| formula | symmetry | theory | remark | energy of formation [eV per atom] |
|---|---|---|---|---|
| Ga₄YMg₂ | C2/c, #15 | HSE06 hybrid DFT | doubtful: it includes the strain energy of another functional's geometry | -0.37 |
| Zn8AlGa | C2/m | DFT (PBEsol) | - | 0.03 |